{"formula": "amorphous In-Zn oxide (In:Zn = 1:1)", "case": "O atom (neighbours In at 2.05 Å (which has 5 O), In at 2.09 Å (5 O), In at 2.18 Å (6 O); 2.54 Å from the defect) at an O vacancy (charge 0; the missing O was bonded to 4 In; nearest metals In at 1.9 Å, In at 2.1 Å, In at 2.2 Å, In at 2.4 Å and Zn at 3.5 Å)", "xc": "DFT (r2SCAN)", "remark": "not checked against measurements; a learned potential made the glass; it may ionize in a larger cell; with the core hole its sign may differ", "O 1s XPS binding energy shift (initial-state approximation) referenced to the mean of all O sites in the defect-free film [eV]": -0.04, "defect-induced initial-state shift in the O 1s binding energy of the same atom [eV]": 0.40}
{"formula": "OH-terminated amorphous SiO₂ (4.1 OH nm⁻²)", "case": "reaction O-H* + Hf(MeCp)2Me(OMe) → O-Hf(MeCp)2Me* + MeOH (Hf(MeCp)2Me(OMe) = methoxo(methyl)bis(methylcyclopentadienyl)hafnium), simulation cell cross-section 1.45 nm²", "xc": "HSE06-D3(BJ)//r2SCAN+rVV10", "remark": "r2SCAN+rVV10 missed its lab check on barriers; one patch of a glass that a learned potential made; the reference surface relaxed to a lower form; the slab has a lower form", "E_TS − E_IS, with the adsorbed state as initial state (IS) [eV]": 0.76, "apparent barrier (transition state vs. separated reactants) [eV]": -0.94}
{"formula": "near-interface Si dangling bond with three Si back-bonds at HfSiO₄/Si(001)", "case": "0.6 Å into the Si from interface 1, the upper (001) face of Si against HfSiO4, total charge 0, reaction: Si• + H2O → Si-OH + H", "xc": "HISS", "remark": "one path at one site in one model; the released atom ends up bonded, not free; an end point may not be fully relaxed; more than one step, with one saddle converged; not checked against measurements", "E_TS relative to neutral DB + H₂O(g) [eV]": 0.91}
{"formula": "the reaction CH3NC(CH3)O* + O* → CH3C(O)NCH2* + OH* on Ir(111)", "xc": "optB88-vdW//rev-vdW-DF2", "remark": "the same calculation in rev-vdW-DF2 missed its lab check", "activation energy relative to the separately adsorbed reactants [eV]": 1.62}
{"formula": "gas-phase reaction Al(iPr-amd)(C2H5)2 → Al(CH3CH(CH3)NC(CH2)NCH(CH3)CH3)(C2H5) + C2H6", "case": "iPr-amd: N,N'-diisopropylacetamidinate", "xc": "transition-state theory on r2SCAN-D4//PBE0-D3(BJ) with Lindemann falloff", "remark": "the same calculation in ωB97M-V missed its lab check on main-group rates", "log₁₀ of the unimolecular rate constant k_uni (s⁻¹) at 300 °C in 100 Pa of N₂": -9.8}
{"formula": "silicon (100) surface, 2×1 dimer reconstruction, with one hydrogen atom on each dimer atom", "case": "reaction B2H6 → B2H5* + H* (opening one of the surface's Si-Si bonds), simulation cell cross-section 1.18 nm²", "xc": "r2SCAN+rVV10", "remark": "this method missed its lab check on barriers; a lower path may exist", "E_TS − E_IS, with the adsorbed state as initial state (IS) [eV]": 2.99, "apparent barrier (transition state vs. separated reactants) [eV]": 2.80}
{"formula": "hydroxylated α-Al₂O₃(0001) termination with 15.3 μ-OH/nm²", "case": "Hf atom (bonded to 4 Cl, and to 3 O of the surface) of intact adsorbed HfCl4, surface concentration Γ = 0.73 nm⁻²", "xc": "r2SCAN+rVV10", "distance from Hf to its nearest bonded Cl neighbour [Å]": 2.43, "longest Hf–Cl bond length [Å]": 2.54, "smallest r(Hf–O) to a substrate atom [Å]": 2.20, "longest Hf–O(surf) bond length [Å]": 2.33, "Δz above the uppermost heavy atom of the adsorbate-free surface [Å]": 1.7}
{"formula": "gas-phase reaction CoCp(CO) + Si(OH)2(OSiH3)2 → CoH(OSi(OH)(OSiH3)2)Cp(CO)", "case": "second reactant: a molecular model of a geminal silanol; surface modeled: silica", "xc": "transition-state theory with Eckart tunneling on PW6B95-D3(BJ)//ωB97X-D3(BJ)", "remark": "not checked against measurements; needs a change of spin, so may be far slower", "common logarithm of the limiting high-pressure second-order rate constant in cm³/(molecule·s) at 100 °C via the singlet pathway": -29.5, "common logarithm of the limiting high-pressure second-order rate constant in cm³/(molecule·s) at 200 °C via the singlet pathway": -27.0, "common logarithm of the limiting high-pressure second-order rate constant in cm³/(molecule·s) at 300 °C via the singlet pathway": -25.4, "common logarithm of the limiting high-pressure second-order rate constant in cm³/(molecule·s) at 400 °C via the singlet pathway": -24.2}
{"formula": "gas-phase reaction SiBr4 + H2O → SiBr3(OH) + HBr", "xc": "r2SCAN-D4//PBE0-D3(BJ)", "remark": "not checked against measurements; the barrier from the reactants' complex may be much higher", "ΔH‡ (298 K), one step, relative to separated reactants [kJ mol⁻¹]": 68.9}
{"formula": "the reaction TaBr4* → TaBr3* + Br* on Si-terminated TaSi2(10-12)", "xc": "harmonic transition-state theory on rev-vdW-DF2", "remark": "this method missed its lab check on barriers", "log10(k_1/s⁻¹), forward step, T = 200 °C": 12.0, "log10(k_1/s⁻¹), forward step, T = 300 °C": 12.0, "log10(k_1/s⁻¹), forward step, T = 400 °C": 12.1}
{"formula": "amorphous InGaZnO4", "case": "O atom (bonded to 1 In and 3 Zn; 2.86 Å from the defect) at an O vacancy (charge +2; the missing O was bonded to 1 Ga and 2 Zn; nearest metals Zn at 1.9 Å, Ga at 2.1 Å, Zn at 2.6 Å, Zn at 2.8 Å and Zn at 3.3 Å)", "xc": "HSE06 on r2SCAN geometries", "remark": "such values missed their lab check; a learned potential made the glass; the sign means little, as η is near 1", "C_Q (e²qQ/h) of ¹⁷O [MHz]": 2.11}
{"formula": "aluminum-doped silicon (Fd-3m) with a substitutional dopant concentration of 3.9×10²⁰ cm⁻³ (0.781 at.%)", "case": "periodically repeated neutral dopants, lattice constants fixed at the undoped r2SCAN values", "xc": "DFT (r2SCAN)", "remark": "the same calculation in HSE06 missed its lab check", "relative spin-orbit correction to the hole conductivity mass (host bands held rigid, equal hole density) [%]": 3}
{"formula": "gas-phase reaction InCl2Br → InClBr + Cl", "xc": "a collision-limit estimate on r2SCAN-D4//PBE0-D3(BJ)", "remark": "not checked against measurements", "log₁₀ of the upper-bound high-pressure-limit rate coefficient in s⁻¹ at 200 °C": -21.6, "log₁₀ of the upper-bound high-pressure-limit rate coefficient in s⁻¹ at 300 °C": -14.8, "log₁₀ of the upper-bound high-pressure-limit rate coefficient in s⁻¹ at 400 °C": -10.1}
{"formula": "amorphous indium gallium zinc oxide with an atomic ratio of In:Ga:Zn = 10:1:1", "case": "O atom (bonded to 2 In and 2 Zn; 3.55 Å from the defect) at interstitial H (charge +1; as a hydroxyl; nearest metals In at 2.5 Å, In at 2.6 Å, Zn at 2.8 Å, In at 3.1 Å and Ga at 3.3 Å)", "xc": "DFT (r2SCAN)", "remark": "such values missed their lab check; a learned potential made the glass", "C_Q (e²qQ/h) of ¹⁷O [MHz]": 1.79, "quadrupolar asymmetry parameter η_Q": 0.64}
{"formula": "the gas-phase ion-pair formation e⁻ + CuCl(NCMe) → CuCl⁻ + MeCN⁺ + e⁻", "case": "NCMe: acetonitrile", "xc": "CCSD(T)//ωB97X-D3(BJ)", "remark": "not checked against measurements", "thermochemical threshold E_th(0 K) [eV]": 12.74}
{"formula": "MeCHO adsorbed on TiN(111), with a full layer of O in the places of the next N", "case": "coverage 1.08 per nm², intact", "xc": "rev-vdW-DF2", "remark": "not checked against measurements; an idealized termination; a bond of the surface opens", "adsorbate binding energy E_b (more negative = stronger binding) [eV]": -0.56}
{"formula": "clean (111) surface of platinum", "case": "reaction MoCl5 → MoCl4* + Cl*, simulation cell cross-section 1.07 nm²", "xc": "RPBE//r2SCAN+rVV10", "remark": "not checked against measurements; its electronic state is in doubt", "ΔE_rxn (separated reactants → adsorbed products) [eV]": -0.41}
{"formula": "aqueous Si(OH)₃-OSi(OH)₃ + HF₂⁻ reaction (Si–O cleavage, SiO₂ cluster model)", "case": "6 additional explicit H₂O, etchant at 1 mol L⁻¹, associative reaction path", "xc": "ωB97M-V/SMD//B3LYP-D4", "remark": "this method missed its lab check", "Gibbs energy of activation at 25 °C taken as the largest increase from the reactants or any preceding minimum [kJ mol⁻¹]": 45.0, "log10 of the reaction rate per bond in 1/s from the Eyring equation at 25 °C with 1 M etchant": 4.9, "per-bond log_10(k_TST/L mol⁻¹ s⁻¹) at 25 °C in the dilute limit": 4.9}
{"formula": "gas-phase dissociation InCl(NMe2) → In(NMe2) + Cl", "xc": "ωB97M-V//ωB97X-D3(BJ)", "remark": "not checked against measurements", "0 K bond dissociation energy [eV]": 2.47}
{"formula": "the reaction Mo((CH3)3CN)2Cl2* + B* → Mo((CH3)3CN)2Cl* + BCl* on Mo(110)", "xc": "rev-vdW-DF2", "remark": "this method missed its lab check; the barrier may be far too high, as the path may not begin at the reactant's lowest pose", "activation energy relative to the separately adsorbed reactants [eV]": 1.05}
{"formula": "beta-Ga2O3", "sg": "C2/m", "case": "In on Ga's site next to a vacancy of O, charge 0, on the O site with 3 Ga at 1.84 to 1.94 Å and the Ga site with 4 O at 1.84 to 1.87 Å", "xc": "DFT (r2SCAN)", "remark": "such values missed their lab check", "O 1s E_B(defective) − E_B(pristine), initial state only, single atom, 3rd highest value of 3 kinds of site at 2.5 Å from the defect centre [eV]": -0.51, "O 1s BE(defective) − BE(pristine), initial state only, single atom, 2nd highest value of 3 kinds of site at 2.5 Å from the defect centre [eV]": -0.43, "initial-state O 1s core-level binding-energy shift relative to the perfect crystal (single atom 2.5 Å from the defect center, highest value among 3 inequivalent sites at that distance) [eV]": -0.31, "initial-state O 1s ΔBE referenced to the defect-free host (1 atom, distance to defect center 2.8 Å, algebraic minimum over 2 nonequivalent sites at that distance) [eV]": 0.16, "initial-state chemical shift of the oxygen 1s binding energy, referenced to the perfect lattice, for the atom with the higher value of 2 distinct kinds lying 2.8 Å from the centre of the defect [eV]": 0.34, "defect-induced change in the 1s binding energy of one oxygen atom 3.0 Å from the center of the defect (initial-state model, relative to the perfect crystal) [eV]": 0.20}
{"formula": "a free-standing (001) film of 6 cation layers cut from monoclinic (P21/c) HfO2", "case": "with 2 HF taken up on each face per 26 Å² cell", "xc": "r2SCAN+rVV10", "remark": "not checked against measurements; sensitive to the arrangement of H", "average bond length in cation layer 1 from the surface with the higher vacuum level [Å]": 2.103, "average bond length in cation layer 2 from the surface with the higher vacuum level [Å]": 2.126, "average bond length in cation layer 3 from the surface with the higher vacuum level [Å]": 2.125, "average bond length in cation layer 4 from the surface with the higher vacuum level [Å]": 2.125, "average bond length in cation layer 5 from the surface with the higher vacuum level [Å]": 2.126, "average bond length in cation layer 6 from the surface with the higher vacuum level [Å]": 2.102}
{"formula": "Cl substituting for Mo at the coincidence interface of tetragonal MoSi₂(110) with Ti-terminated TiN(111)", "case": "ground-state solute site, one solute per 0.71 nm² of interface, lattice-matched at 4:9 surface cells with a 0.1° twist, TiN strained by 0.9% and 0.6%", "xc": "DFT (r2SCAN)", "remark": "an idealized interface, with no sites tried inside the TiN", "minimum Cl-Si distance from the solute [Å]": 2.29, "minimum Cl-Ti distance from the solute [Å]": 2.32, "Bader charge on the Cl solute atom [e]": -0.93, "μ_Hirshfeld(Cl solute) [Bohr magnetons]": 0.00, "Voronoi volume V_V of solute Cl [Å^3]": 15.5}
{"formula": "boron- and yttrium-codoped wurtzite AlN, with 8.33% and 8.33% of cation sites occupied, respectively", "case": "fully relaxed Al₄₀B₄Y₄N₄₈ supercell, one special quasi-random structure", "xc": "r2SCAN+rVV10", "mass density ρ [g/cc]": 3.526, "effective polar phonon frequency normal to the c axis [1/cm]": 605, "effective polar-mode frequency along the c-axis [1/cm]": 569}